Q: What does r²SCAN, under hydrostatic pressure give for hexagonal Mn3Ge?
A: The bulk modulus from hydrostatic compression is 70.5 GPa.

Task: estimate the r²SCAN, under hydrostatic pressure result for zinc metagermanate ilmenite.
Answer: bulk modulus from hydrostatic compression 191.1 GPa